Crystal; Space group; System; Functional; Remark; Lattice thermal conductivity at 300 K for a defect concentration of 1 × 10¹⁷ cm⁻³ [W/mK]; κ_L at 300 K with 1 × 10¹⁸ defects/cm³ [W/mK]; 300 K lattice thermal conductivity at a defect density of 1E19 cm-3 [W/mK]; Lattice thermal conductivity κ_L (300 K, 1e20 defects/cm³) [W/mK]; Phononic thermal conductivity at 300 K with 1 × 10²¹ defects per cubic centimetre [W/mK]
4H-silicon carbide; P6₃mc; Cl_C defect, 4H phase, C h-site, charge q = 0, 1 unpaired spin, isotropic average; r2SCAN + T-matrix and Boltzmann transport; "this method missed its lab check; leaves out scattering by the defect's spin or reorientation"; 428; 419; 359; 218; 103